Simulation summary

1. amorphous indium-gallium oxide (1:2 In:Ga), O atom (neighbours Ga at 1.84 Å (which has 4 O), Ga at 1.86 Å (4 O), Ga at 2.00 Å (5 O)), pristine, quenched model 5, 1 eV broadening, energies calibrated against the measured ZnO peak: LAK with a full core hole on r²SCAN geometries (remark: not checked against measurements; a learned potential made the glass) peak cross-section of the O K-edge absorption (1st of 3 peaks) 0.92 Mb, peak cross-section of the O K-edge absorption (2nd of 3 peaks) 0.72 Mb, peak cross-section of the O K-edge absorption (3rd of 3 peaks) 0.46 Mb
2. a-InGaZnO<sub>4</sub> at a low density of 5.53 g/cm³, O atom (neighbours Ga at 1.86 Å (which has 4 O), Zn at 1.91 Å (4 O), In at 2.10 Å (5 O)), pristine, quenched model 8, 1 eV broadening, energies calibrated against the measured ZnO peak: r²SCAN with half a core hole (remark: not checked against measurements; a learned potential made the glass) peak cross-section of the O K-edge absorption (1st of 2 peaks) 0.94 Mb, peak cross-section of the O K-edge absorption (2nd of 2 peaks) 1.15 Mb
3. amorphous indium-zinc oxide (1:1 In:Zn), O atom (neighbours In at 2.08 Å (which has 6 O), In at 2.15 Å (6 O), In at 2.17 Å (6 O), In at 2.59 Å (6 O)), pristine, quenched model 5, 1 eV broadening, energies calibrated against the measured ZnO peak: LAK with a full core hole on r²SCAN geometries (remark: not checked against measurements; a learned potential made the glass) peak cross-section of the O K-edge absorption (1st of 4 peaks) 0.75 Mb, peak cross-section of the O K-edge absorption (2nd of 4 peaks) 0.87 Mb, peak cross-section of the O K-edge absorption (3rd of 4 peaks) 0.31 Mb, peak cross-section of the O K-edge absorption (4th of 4 peaks) 0.34 Mb
4. amorphous multicomponent oxide with In, Ga and Zn cations in a mole ratio of 3:2:1, O atom (neighbours Ga at 1.93 Å (which has 4 O), Ga at 2.00 Å (5 O), In at 2.17 Å (5 O), In at 2.46 Å (5 O)), pristine, quenched model 8, 1 eV broadening, energies calibrated against the measured ZnO peak: r²SCAN with half a core hole (remark: not checked against measurements; a learned potential made the glass) peak cross-section of the O K-edge absorption (1st of 3 peaks) 1.40 Mb, peak cross-section of the O K-edge absorption (2nd of 3 peaks) 1.24 Mb, peak cross-section of the O K-edge absorption (3rd of 3 peaks) 0.44 Mb
5. amorphous indium-zinc oxide (1:2 In:Zn), O atom (of a hydroxyl; neighbours Zn at 2.05 Å (which has 4 O), Zn at 2.23 Å (4 O), In at 2.29 Å (6 O), Zn at 2.44 Å (5 O); H at 0.972 Å; 0.97 Å from the defect) at interstitial H (charge +1; as a hydroxyl; nearest metals Zn at 2.4 Å, Zn at 2.6 Å, Zn at 2.6 Å, In at 2.7 Å and Zn at 2.8 Å), convolved with a 1 eV broadening function, energies calibrated on the observed peak of ZnO: r²SCAN with half a core hole (remark: not checked against measurements; a learned potential made the glass) peak cross-section of the O K-edge absorption (the only peak) 1.46 Mb
6. amorphous gallium-zinc oxide (1:2 Ga:Zn), O atom (neighbours Ga at 1.83 Å (which has 4 O), Zn at 1.90 Å (4 O), Zn at 1.96 Å (5 O)), pristine, quenched model 3, 1 eV broadening, energies calibrated against the measured ZnO peak: r²SCAN with half a core hole (remark: not checked against measurements; a learned potential made the glass) peak cross-section of the O K-edge absorption (1st of 2 peaks) 1.39 Mb, peak cross-section of the O K-edge absorption (2nd of 2 peaks) 0.65 Mb
7. amorphous Ga-Zn oxide (Ga:Zn = 5:1), O atom (neighbours Ga at 1.83 Å (which has 4 O), Ga at 1.95 Å (5 O), Zn at 2.07 Å (4 O)), defect-free, quenched sample 3, 1 eV broadening, energy scale calibrated to ZnO's measured peak: LAK with a full core hole on r²SCAN geometries (remark: not checked against measurements; a learned potential made the glass) peak cross-section of the O K-edge absorption (1st of 2 peaks) 1.23 Mb, peak cross-section of the O K-edge absorption (2nd of 2 peaks) 0.59 Mb
8. amorphous indium-gallium oxide (1:5 In:Ga), O atom (neighbours Ga at 1.82 Å (which has 4 O), Ga at 1.86 Å (4 O), In at 2.23 Å (6 O)), pristine, quenched model 3, 1 eV broadening, energies calibrated against the measured ZnO peak: r²SCAN with half a core hole (remark: not checked against measurements; a learned potential made the glass) peak cross-section of the O K-edge absorption (1st of 4 peaks) 1.15 Mb, peak cross-section of the O K-edge absorption (2nd of 4 peaks) 1.20 Mb, peak cross-section of the O K-edge absorption (3rd of 4 peaks) 0.94 Mb, peak cross-section of the O K-edge absorption (4th of 4 peaks) 0.39 Mb
9. amorphous multicomponent oxide with In, Ga and Zn cations in a mole ratio of 1:2:1, O atom (neighbours Ga at 1.90 Å (which has 4 O), Ga at 1.94 Å (4 O), Zn at 2.11 Å (4 O), In at 2.39 Å (5 O)), pristine, quenched model 6, 1 eV broadening, energies calibrated against the measured ZnO peak: r²SCAN with half a core hole (remark: not checked against measurements; a learned potential made the glass) peak cross-section of the O K-edge absorption (1st of 2 peaks) 1.38 Mb, peak cross-section of the O K-edge absorption (2nd of 2 peaks) 1.25 Mb
10. amorphous gallium-zinc oxide (2:1 Ga:Zn), O atom (of a hydroxyl; neighbours Ga at 1.85 Å (which has 4 O), Ga at 1.87 Å (4 O); H at 1.053 Å; 1.05 Å from the defect) at interstitial H (charge +1; as a hydroxyl; nearest metals Ga at 2.2 Å, Ga at 2.4 Å, Ga at 2.6 Å, Ga at 3.1 Å and Zn at 3.3 Å), convolved with a 1 eV broadening function, energies calibrated on the observed peak of ZnO: r²SCAN with half a core hole (remark: not checked against measurements; a learned potential made the glass) peak cross-section of the O K-edge absorption (1st of 3 peaks) 0.96 Mb, peak cross-section of the O K-edge absorption (2nd of 3 peaks) 1.41 Mb, peak cross-section of the O K-edge absorption (3rd of 3 peaks) 1.26 Mb
11. amorphous In-Ga oxide (In:Ga = 2:1), O atom (neighbours Ga at 1.82 Å (which has 4 O), In at 2.04 Å (5 O), In at 2.19 Å (6 O)), defect-free, quenched sample 4, 1 eV broadening, energy scale calibrated to ZnO's measured peak: r²SCAN with a full core hole (remark: not checked against measurements; a learned potential made the glass) peak cross-section of the O K-edge absorption (1st of 4 peaks) 1.08 Mb, peak cross-section of the O K-edge absorption (2nd of 4 peaks) 0.86 Mb, peak cross-section of the O K-edge absorption (3rd of 4 peaks) 0.77 Mb, peak cross-section of the O K-edge absorption (4th of 4 peaks) 0.33 Mb
12. amorphous multicomponent oxide with In, Ga and Zn cations in a mole ratio of 2:3:1, O atom (neighbours Ga at 1.96 Å (which has 5 O), In at 2.05 Å (5 O), In at 2.09 Å (6 O)), pristine, quenched model 2, 1 eV broadening, energies calibrated against the measured ZnO peak: LAK with a full core hole on r²SCAN geometries (remark: not checked against measurements; a learned potential made the glass) peak cross-section of the O K-edge absorption (1st of 4 peaks) 0.79 Mb, peak cross-section of the O K-edge absorption (2nd of 4 peaks) 0.86 Mb, peak cross-section of the O K-edge absorption (3rd of 4 peaks) 0.75 Mb, peak cross-section of the O K-edge absorption (4th of 4 peaks) 0.40 Mb
13. amorphous multicomponent oxide with In, Ga and Zn cations in a mole ratio of 1:4:1, O atom (neighbours Ga at 1.80 Å (which has 4 O), Ga at 1.94 Å (4 O), Zn at 1.97 Å (5 O)), pristine, quenched model 2, 1 eV broadening, energies calibrated against the measured ZnO peak: r²SCAN with a full core hole (remark: not checked against measurements; a learned potential made the glass) peak cross-section of the O K-edge absorption (1st of 4 peaks) 1.03 Mb, peak cross-section of the O K-edge absorption (2nd of 4 peaks) 0.76 Mb, peak cross-section of the O K-edge absorption (3rd of 4 peaks) 0.89 Mb, peak cross-section of the O K-edge absorption (4th of 4 peaks) 0.41 Mb
14. amorphous indium-gallium oxide (3:1 In:Ga), O atom (neighbours Ga at 1.91 Å (which has 4 O), Ga at 2.07 Å (5 O), In at 2.23 Å (5 O), In at 2.24 Å (7 O)), pristine, quenched model 5, 1 eV broadening, energies calibrated against the measured ZnO peak: r²SCAN with a full core hole (remark: not checked against measurements; a learned potential made the glass) peak cross-section of the O K-edge absorption (1st of 3 peaks) 1.39 Mb, peak cross-section of the O K-edge absorption (2nd of 3 peaks) 0.64 Mb, peak cross-section of the O K-edge absorption (3rd of 3 peaks) 0.70 Mb
15. amorphous multicomponent oxide with In, Ga and Zn cations in a mole ratio of 2:1:3, O atom (of a hydroxyl; neighbours Zn at 2.06 Å (which has 4 O), In at 2.08 Å (5 O), Zn at 2.14 Å (5 O); H at 1.037 Å; 1.04 Å from the defect) at interstitial H (charge +1; as a hydroxyl; nearest metals In at 2.4 Å, Zn at 2.4 Å, Zn at 2.5 Å, Zn at 2.6 Å and Zn at 2.7 Å), convolved with a 1 eV broadening function, energies calibrated on the observed peak of ZnO: LAK with a full core hole on r²SCAN geometries (remark: not checked against measurements; a learned potential made the glass) peak cross-section of the O K-edge absorption (1st of 2 peaks) 1.14 Mb, peak cross-section of the O K-edge absorption (2nd of 2 peaks) 1.25 Mb
16. amorphous Ga2O3, O atom (neighbours Ga at 1.81 Å (which has 4 O), Ga at 1.85 Å (5 O), Ga at 1.96 Å (3 O); 2.5 Å from the defect) at an O vacancy (charge 0; the missing O was bonded to 2 Ga; nearest metals Ga at 1.4 Å, Ga at 1.6 Å, Ga at 2.7 Å, Ga at 3.6 Å and Ga at 3.6 Å), 1 eV broadening, energy scale calibrated to ZnO's measured peak: LAK with a full core hole on r²SCAN geometries (remark: not checked against measurements; a learned potential made the glass) peak cross-section of the O K-edge absorption (1st of 3 peaks) 1.35 Mb, peak cross-section of the O K-edge absorption (2nd of 3 peaks) 0.98 Mb, peak cross-section of the O K-edge absorption (3rd of 3 peaks) 0.57 Mb
17. amorphous In-Zn oxide (In:Zn = 5:1), O atom (neighbours Zn at 2.08 Å (which has 4 O), In at 2.09 Å (5 O), In at 2.17 Å (5 O), In at 2.37 Å (6 O)), defect-free, quenched sample 1, 1 eV broadening, energy scale calibrated to ZnO's measured peak: r²SCAN with a full core hole (remark: not checked against measurements; a learned potential made the glass) peak cross-section of the O K-edge absorption (1st of 3 peaks) 1.22 Mb, peak cross-section of the O K-edge absorption (2nd of 3 peaks) 0.87 Mb, peak cross-section of the O K-edge absorption (3rd of 3 peaks) 0.36 Mb
18. amorphous indium-zinc oxide (2:1 In:Zn), O atom (neighbours Zn at 2.05 Å (which has 5 O), In at 2.07 Å (5 O), In at 2.20 Å (5 O), In at 2.38 Å (6 O); 3.78 Å from the defect) at an O vacancy (charge 0; the missing O was bonded to 3 In and 1 Zn; nearest metals Zn at 1.8 Å, In at 1.8 Å, In at 2.5 Å, In at 2.7 Å and Zn at 3.8 Å), convolved with a 1 eV broadening function, energies calibrated on the observed peak of ZnO: r²SCAN with a full core hole (remark: not checked against measurements; a learned potential made the glass) peak cross-section of the O K-edge absorption (1st of 2 peaks) 0.95 Mb, peak cross-section of the O K-edge absorption (2nd of 2 peaks) 0.72 Mb
19. amorphous multicomponent oxide with In, Ga and Zn cations in a mole ratio of 1:3:2, O atom (neighbours Ga at 1.91 Å (which has 4 O), Zn at 1.96 Å (4 O), Zn at 2.11 Å (4 O), In at 2.20 Å (5 O); 2.18 Å from the defect) at an O vacancy (charge +2; the missing O was bonded to 3 Ga and 1 Zn; nearest metals Ga at 2.1 Å, Ga at 2.3 Å, Ga at 2.3 Å, Zn at 2.4 Å and Ga at 3.0 Å), convolved with a 1 eV broadening function, energies calibrated on the observed peak of ZnO: r²SCAN with a full core hole (remark: not checked against measurements; a learned potential made the glass) peak cross-section of the O K-edge absorption (1st of 3 peaks) 1.08 Mb, peak cross-section of the O K-edge absorption (2nd of 3 peaks) 0.79 Mb, peak cross-section of the O K-edge absorption (3rd of 3 peaks) 0.56 Mb
20. amorphous Ga-Zn oxide (Ga:Zn = 1:1), O atom (neighbours Ga at 1.91 Å (which has 5 O), Zn at 1.96 Å (4 O), Zn at 1.97 Å (4 O), Zn at 2.29 Å (4 O)), defect-free, quenched sample 3, 1 eV broadening, energy scale calibrated to ZnO's measured peak: LAK with a full core hole on r²SCAN geometries (remark: not checked against measurements; a learned potential made the glass) peak cross-section of the O K-edge absorption (the only peak) 1.29 Mb
21. amorphous multicomponent oxide with In, Ga and Zn cations in a mole ratio of 2:1:1, O atom (of a hydroxyl; neighbours Zn at 2.00 Å (which has 5 O), In at 2.18 Å (6 O), In at 2.25 Å (6 O); H at 1.007 Å; 1.01 Å from the defect) at interstitial H (charge +1; as a hydroxyl; nearest metals Ga at 2.4 Å, In at 2.5 Å, Zn at 2.6 Å, In at 2.6 Å and Zn at 3.0 Å), convolved with a 1 eV broadening function, energies calibrated on the observed peak of ZnO: r²SCAN with half a core hole (remark: not checked against measurements; a learned potential made the glass) peak cross-section of the O K-edge absorption (1st of 2 peaks) 1.41 Mb, peak cross-section of the O K-edge absorption (2nd of 2 peaks) 0.48 Mb
22. amorphous indium-gallium oxide (1:1 In:Ga), O atom (of a hydroxyl; neighbours Ga at 1.88 Å (which has 4 O), In at 2.12 Å (6 O); H at 0.994 Å; 0.99 Å from the defect) at interstitial H (charge +1; as a hydroxyl; nearest metals Ga at 2.5 Å, In at 2.7 Å, In at 2.7 Å, Ga at 2.8 Å and In at 3.1 Å), convolved with a 1 eV broadening function, energies calibrated on the observed peak of ZnO: r²SCAN with a full core hole (remark: not checked against measurements; a learned potential made the glass) peak cross-section of the O K-edge absorption (1st of 2 peaks) 0.91 Mb, peak cross-section of the O K-edge absorption (2nd of 2 peaks) 1.49 Mb
23. amorphous multicomponent oxide with In, Ga and Zn cations in a mole ratio of 1:1:2, O atom (neighbours Zn at 1.88 Å (which has 3 O), In at 2.12 Å (5 O), In at 2.19 Å (5 O); 2.44 Å from the defect) at an O vacancy (charge +2; the missing O was bonded to 1 In and 3 Zn; nearest metals In at 2.1 Å, Zn at 2.3 Å, Zn at 2.5 Å, Zn at 2.8 Å and Ga at 3.4 Å), convolved with a 1 eV broadening function, energies calibrated on the observed peak of ZnO: r²SCAN with a full core hole (remark: not checked against measurements; a learned potential made the glass) peak cross-section of the O K-edge absorption (1st of 3 peaks) 1.05 Mb, peak cross-section of the O K-edge absorption (2nd of 3 peaks) 0.64 Mb, peak cross-section of the O K-edge absorption (3rd of 3 peaks) 0.66 Mb